Crystal & Case & Theory & Remark & Result \\
\hline
an In vacancy near the interface of pseudomorphic In0.5Ga0.5As on InP(001) & 0.8 Å into the InP from interface 1, at a site bonded to 2 As + 2 P & HSE06 & one site in one model; one charge is only metastable; the defect moves or rebonds away from this site; not converged with the cell's size; this method missed its lab check & +1/-2 CTL relative to the In$_{0.5}$Ga$_{0.5}$As VBM 0.53 eV; trap depth below the In$_{0.5}$Ga$_{0.5}$As conduction band edge, +1/-2 transition -0.02 eV; +1/-2 CTL relative to the InP VBM 0.99 eV; trap depth below the InP conduction band edge, +1/-2 transition 0.33 eV \\
arsenic dangling bond (backed by two gallium atoms and one indium atom) with added chlorine near the interface of In$_{0.5}$Ga$_{0.5}$As(110) with Al$_2$O$_3$ & 0.6 Å beneath interface 1 in In$_{0.5}$Ga$_{0.5}$As, upper (110) In$_{0.5}$Ga$_{0.5}$As–Al$_2$O$_3$ interface & r²SCAN & one site in one model; the glass itself may hold the carrier; a lower structure may be missing; the passivant doesn't stay bonded at the defect; the defect moves or rebonds away from this site; its depth differs with its charge; the same calculation in HSE06 missed its lab check & 0/-1 CTL relative to the In$_{0.5}$Ga$_{0.5}$As VBM 0.01 eV; -1/-2 CTL relative to the In$_{0.5}$Ga$_{0.5}$As VBM 0.08 eV \\